Computed values

According to r²SCAN+rVV10, a free-standing Hf0.5Zr0.5O2 slab (parent phase: monoclinic P21/c, orientation: (-111), cation layers: 6) (Hf and Zr in alternate planes, bare, doped with 1 N for O and 1 F for O per 44 Å² cell, dopants in the outermost cation layer) (remark: not checked against measurements) has a ⟨N_cat⟩ of N of 4, an average N bond length of 2.120 angstrom, an average q_Bader(N) of -1.69 e, a ⟨N_cat⟩ of F of 2, an average F bond length of 2.170 angstrom and an average q_Bader(F) of -0.78 e.
At the r²SCAN+rVV10 level, a free-standing ZrO2 slab (parent phase: monoclinic P21/c, orientation: (001), cation layers: 6) (2×1 cell, bare, doped with 2 N for O and 1 O vacancy per 54 Å² cell, dopants in the outermost cation layer) (remark: not checked against measurements) shows a ⟨N_cat⟩ of N of 4, an average N bond length of 2.155 angstrom, an average q_Bader(N) of -1.70 e, a nearest-neighbor N–N distance of 5.24 angstrom, a minimum N–oxygen vacancy separation of 2.13 angstrom and an average change in bond vectors far from the dopants of 0.05 angstrom.